Calculated properties

DFT-r2SCAN predicts that a neutral Si vacancy in 3R-CaSi2 [R-3m] (under -1.2% of biaxial strain in the (0001) plane, 48-atom cell, Si-rich) has an energy of formation of 2.7 eV.

SCAN predicts that a neutral S interstitial in rock-salt MgS [Fm-3m] (32-atom cell) has a computed widest gap in the density of states around EF of 3.105 eV and a computed HOMO-LUMO gap of 3.105 eV.